Computed values

With rev-vdW-DF2, we obtain for Ga3AlB2N6 (Amm2) (at 0.5 GPa) an average electron effective mass of 0.34 m₀. Calculations on Rb2Na2OBr2 (I4/mmm) with PBE+D3(BJ) yield an average electron effective mass of 0.38 m₀. With optB86b-vdW, we obtain for LaScAl2O6 (I-42m) an average electron effective mass of 1.37 m₀. With AM05, we obtain for Cu2InAlO4 (P-3m1) an average electron effective mass of 0.54 m₀. Calculations on Ca4PSbO (I4mm) with PBEsol yield an average electron effective mass of 0.24 m₀. Calculations on Sr2ZrPbO6 (P4/mmm) with PBE yield an average electron effective mass of 0.21 m₀. Calculations on Pb2TiSnO6 (P4/mmm) with PBE yield an average electron effective mass of 0.29 m₀. With r2SCAN, we obtain for In3AlO6 (R3) (+1.5% biaxial strain in the (11-20) plane, other dimensions held) an average electron effective mass of 0.23 m₀. With LDA, we obtain for gamma-P3N5 (Imm2) (-3.6% biaxial strain in the (001) plane) an average electron effective mass of 1.22 m₀. Calculations on YLaSi2O7 (C2) (on the lattice of YLuSi2O7) with PBE yield an average electron effective mass of 0.62 m₀. Calculations on CuAu-I AlInAs2 (+2.4% biaxial strain in the (001) plane) with PBEsol yield an average electron effective mass of 0.05 m₀. Calculations on MgZnO2 (Pm) (-1% biaxial strain in the (010) plane) with PBE yield an average electron effective mass of 0.27 m₀. With r2SCAN, we obtain for Ti2SiO6 (C2) (remark: doubtful) an average electron effective mass of 1.77 m₀. With PBE, we obtain for MgCd3Zn2S6 (P3m1) (+1% biaxial strain in the (0001) plane) an average electron effective mass of 0.16 m₀. With GLLB-SC, we obtain for an atomically thin sheet of Ge2SeTe an average electron effective mass of 0.56 m₀. With PBE+D3(BJ), we obtain for ScB5N6 (R32) (at 1 GPa) an average electron effective mass of 0.67 m₀. Calculations on NaCs3H4 (Pmmm) with rSCAN yield an average electron effective mass of 0.49 m₀. Calculations on AlTaO4 (Cmmm) with r2SCAN yield an average electron effective mass of 0.89 m₀. With GFN1-xTB (tight binding), we obtain for HfSi5N8 (Pm) (remark: doubtful) an average electron effective mass of 6.01 m₀. With PBE, we obtain for GeSiO4 (Cc) (-1.6% biaxial strain in the (001) plane) an average electron effective mass of 0.56 m₀. With AM05, we obtain for YIn2AlO6 (R3) (-0.8% uniaxial strain along [0001]) an average electron effective mass of 0.31 m₀. Calculations on Sb4S3Se3 (Pm) with r2SCAN yield an average electron effective mass of 0.39 m₀. Calculations on rock-salt AgBr (-0.5% biaxial strain in the (111) plane) with PW91 yield an average electron effective mass of 0.19 m₀. Experimentally, unstrained AgBr (Fm-3m) has an electron mass of 0.289 m_e (polaron mass, low temperature, cyclotron resonance). Calculations on Y2Zr2O5Se2 (I4/mmm) (at 4 GPa) with mBJ yield an average electron effective mass of 0.76 m₀. Calculations on Mg2CdHgTe4 (Cm) with PBE yield an average electron effective mass of 0.10 m₀. With PBEsol, we obtain for Ba2TiZrO6 (P4/mmm) (+1% uniaxial strain along [100]) an average electron effective mass of 0.60 m₀. With PBEsol, we obtain for ScGaAl2O6 (R3) (R3 order with 50% unlike pairs) an average electron effective mass of 0.45 m₀. Calculations on InGa3Se4 (P3m1) with PBE+D3 yield an average electron effective mass of 0.09 m₀. Calculations on W3MoSe8 (P-6m2) (on the lattice of W3MoS8) with LDA yield an average electron effective mass of 0.33 m₀. With PBE, we obtain for Pb2AlTaO6 (P4/mmm) (-1% biaxial strain in the (001) plane) (remark: doubtful) an average electron effective mass of 0.42 m₀. With PBEsol, we obtain for Na2TaNbO6 (R-3) (remark: doubtful) an average electron effective mass of 0.47 m₀. With PBE, we obtain for Al2SeS (Pmn21) an average electron effective mass of 0.88 m₀.